First-principles data

trigonal Cr2NaK3O8, strontium replacing potassium (Sr_{K}) (14-fold site), substituted fraction x = 1/6 by PBEsol => total spin moment per cell 1 Bohr magnetons, maximum local spin moment 0.538 Bohr magnetons
antiperovskite Ca3NBi (Pm-3m, No. 221) by PET-OMAD-S (machine-learned potential) => E_form -1.1 eV atom⁻¹
NiIr2, thin (0001)-oriented layer, around 13 Å thick, {111} surface in the parent cubic setting by PBEsol => DOS within ~0.2 eV of E_F 1.448 states/eV per atom, spin polarization near E_F -14.02 %, maximum local spin moment 0.441 Bohr magnetons
Cu2Al3 (Immm), (001) surface, 20.8 Å film by PBE => DOS within ~0.2 eV of E_F 0.310 states/eV per atom